First-principles data

Crystal	Case	Method	Remark	Result
Cu 5-mer on Si(111) with a complete CH3 termination of one CH3 on every top Si atom	most stable configuration found, no reaction with the surface	r²SCAN+rVV10	this method missed its lab check; an atom lies within the surface; may include a change of the surface itself; includes the cost of raising sunken adatoms to the surface	binding energy per atom against isolated adatoms (positive if bound) -0.19 eV; energy to detach one atom as an isolated adatom 0.30 eV
NH2/NH3-terminated AlN(0001) (3:1, one adsorbate on each top Al atom)	O atom (in C5HF6O2, which has no bond to the surface; bonded to C; accepting an H bond from N; one of 2 alike) of reacted hexafluoroacetylacetone (enol) (split into C5HF6O2 (with no bond to the surface) and H (on N)), at a coverage of 1.00/nm²	r²SCAN on r²SCAN+rVV10 geometries	the slab has an unscreened polarization field; other products may be lower	Bader charge of O (ground state) -1.17 e; Bader charge of O (with the core hole, counting its charge) -0.70 e; adsorbate's gain of Bader electrons with the core hole (which overstates the charge transfer) 0.09; range of the initial-state O 1s shifts over the like atoms (highest less lowest) 0.16 eV